## parallel-aligned BN homobilayer undergoing in-plane interlayer translation from Ab Bc to Ab Ca registry, under a normal load of 2 GPa, stacking sequence read from the bottom, uppercase = anion
r²SCAN+rVV10 results
remark: not checked against measurements
in-plane lattice parameter a constrained to the monolayer value: 2.498 Å
change in the electrostatic potential step (top vacuum minus bottom vacuum): -333.5 mV
magnitude of ΔP_2D/2 on switching (out-of-plane dipole per unit area): 1.476 pC/m
barrier height along the sliding path: 7.00 meV per unit cell
sliding energy barrier per unit area: 1.296 meV Å⁻²
maximum interlayer shear stress: 447 MPa

## 4-layer WSe2 with AbA CaC BcB CbC stacking, stacking written from the bottom layer up, anion sites capitalized
optB86b-vdW results
remark: not checked against measurements
in-plane lattice parameter a constrained to the monolayer value: 3.297 Å
interlayer binding energy per interface: 25.00 meV Å⁻²
electrostatic potential step Δφ across the slab (vacuum above minus below): 101.2 mV
out-of-plane dipole moment per unit area P_2D (positive upward): 0.896 pC/m

## 5-layer stack of MoS2 in AbA CaC AbA BaB AbA stacking, stacking written from the bottom layer up, anion sites capitalized
rev-vdW-DF2 results
remark: not checked against measurements
in-plane lattice parameter a constrained to the monolayer value: 3.163 Å
interlayer binding energy per interface: 22.71 meV Å⁻²
electrostatic potential step Δφ across the slab (vacuum above minus below): -0.1 mV
out-of-plane dipole moment per unit area P_2D (positive upward): -0.001 pC/m

## antiparallel bilayer of WS2 sliding from AbA BaB to AbA CbC stacking, stacking written from the bottom layer up, anion sites capitalized
rev-vdW-DF2 results
remark: not checked against measurements
in-plane lattice parameter a constrained to the monolayer value: 3.170 Å

## bilayer of α-In2Se3 (fourfold side down) sliding from AbBcA BaAcB to AbBcA CbBaC stacking, stacking written from the bottom layer up, anion sites capitalized
r²SCAN+rVV10 results
remark: a layer's own planes slip at some shifts, so it may keep its form only by symmetry
in-plane lattice parameter a constrained to the monolayer value: 4.028 Å

## a parallel bilayer of MoSe2 on WSe2 sliding from AbA BcB to AbA CaC stacking, sites lettered from the bottom, anions in capitals, strained to a common lattice
r²SCAN+rVV10 results
remark: not checked against measurements
lattice constant: 3.303 Å
biaxial strain ε applied to the WSe2 layer: -0.01 %
biaxial strain ε applied to the MoSe2 layer: 0.01 %
change in the electrostatic potential step (top vacuum minus bottom vacuum): 95.5 mV
magnitude of ΔP_2D/2 on switching (out-of-plane dipole per unit area): 0.423 pC/m
interlayer binding energy (in AbA BcB stacking): 21.28 meV/Å²

## parallel-stacked bilayer InSe switched from AbbA BccB to AbbA CaaC by interlayer sliding, εxx = εyy = -1%, atomic planes listed from the bottom, A/B/C for anions and a/b/c for cations
r²SCAN+rVV10 results
remark: not checked against measurements
in-plane lattice parameter a constrained to the monolayer value with the stated strain applied: 3.965 Å
change in the electrostatic potential step (top vacuum minus bottom vacuum): 9.0 mV
magnitude of ΔP_2D/2 on switching (out-of-plane dipole per unit area): 0.040 pC/m
interlayer binding energy Eb: 14.82 meV Å⁻²
barrier height along the sliding path: 17.55 meV per unit cell
sliding energy barrier per unit area: 1.289 meV Å⁻²

## 4 ML MoSe2 with layer sequence (AbA)(BcB)(CaC)(AbA), stacking written from the bottom layer up, anion sites capitalized
LDA results
remark: not checked against measurements
in-plane lattice parameter a constrained to the monolayer value: 3.244 Å
electrostatic potential step Δφ across the slab (vacuum above minus below): -208.0 mV
out-of-plane dipole moment per unit area P_2D (positive upward): -1.842 pC/m